Simulation summary

crystal & case & theory & remark & d(Cl–Mo) [angstrom] & adsorbate–substrate bond distance d(Cl–Pd) [angstrom] & z − z(top heavy atom of the adsorbate-free surface) [angstrom] \\
\hline
clean Pd(111) & Cl atom (in Cl4Mo; bonded to Mo, and to Pd of the surface; one of 4 alike) of the adsorbed product of the step MoCl5 → MoCl4* + Cl*, adsorption density 0.95 nm⁻² & r²SCAN+rVV10 & may be in another magnetic state; the product may have lower forms & 2.43 & 2.64 & 2.4 \\